Calculations on an O atom (neighbours Ga at 1.88 Å (which has 4 O), In at 2.12 Å (5 O), In at 2.20 Å (5 O), In at 2.51 Å (5 O); 2.2 Å from the defect) at an O vacancy holding one H (charge +1; as H on metal; the missing O was bonded to 2 In and 1 Ga; nearest metals Ga at 1.8 Å, In at 2.3 Å, In at 2.4 Å, Ga at 3.3 Å and Zn at 3.4 Å) in InGaZnO4 in a low-density amorphous state at 4.75 g/cm³ with r²SCAN (remark: not checked against measurements; a learned potential made the glass; without the cell's charged background, about 0.2 eV higher per unit of positive charge; with the core hole its sign may differ) yield an O 1s XPS binding energy shift (initial-state approximation) referenced to the mean of all O sites in the defect-free film of 0.82 eV and an initial-state chemical shift of the O 1s XPS binding energy from the same atom's defect-free value of 1.00 eV.